Simulation summary

Crystal; Symmetry; Case; Method; Remark; Calculated bandgap energy [eV]; experiment
ScVB₄ (112̄0) surface; #191; 7.6 Å thick film; HSE12; -; 0.00; -
GaAl₂As₃; #31; -; hybrid DFT (HSE06); -; 2.01; -
zinc blende BePo; #216; -; DFT (r2SCAN); -; 1.97; -
Cu₂BiO₃; #14; -; DFT-PBEsol; -; 0.00; -
NaLi4NBr2; R-3m; (11-20) surface, 7.6 Å film; MGGAC; -; 2.32; -
CoNi3Cu2; P-3m1; (0001) surface, 6.1 Å film; HSE12s; -; 0.00; -
Sr₆Te₄SSe; #12; -; hybrid DFT (HSE06); -; 2.49; -
PdAu2Sn4; C2/m; (110) surface, 3.9 Å film; hybrid DFT (HSE06); -; 0.00; -
Y₃Zn₂Ga; -; film with its surfaces parallel to the (110) planes, about 8 Å thick, with tin in place of the outermost gallium; DFT (LDA); -; 0.00; -
Fe₂Ni₃; #12; -; PBEsol+DMFT; -; 0.00; -
Ti4SnN2O; P-6m2; -; HISS; -; 0.00; -
V5Sb4; I4/m; (110) surface, 6.9 Å film; r2SCAN+D3(BJ)+SOC; -; 0.00; -
In₃GaPAs₃ (112̄0) surface; #156; 4.2 Å thick film; DFT (r2SCAN); -; 2.11; -
Fe₂Co₃; -; film with its surfaces parallel to the (0001) planes, approximately 10 Å thick, {111} in cubic notation; hybrid DFT (HSE06); not the ground state; 0.00; -
rock-salt BaO; Fm-3m; -; DD-r2SCANH; -; 4.31; band gap 4.0 eV (rocksalt)
Pt₄Cu₃Al (100) surface; #12; 9.9 Å thick film; hybrid DFT (HSE06); -; 0.00; -